clean (001) face of HfO2 in the monoclinic phase, surface Hf atom (bonded to 4 O and 3 H, and to B of the adsorbate; 0.8 Å below the adsorbate-free surface's top heavy atom) beside reacted B2H6 (split into BH2 (on Hf and O) and BH4 (on Hf)), coverage 0.95 × 10¹⁴ cm⁻² / r²SCAN on r²SCAN+rVV10 geometries (remark: the surface is metastable, as it has a lower form; other products may be lower) / ground-state q_Bader(Hf): 2.49 e / Hf Bader charge (core-hole state, incl. hole charge): 2.61 e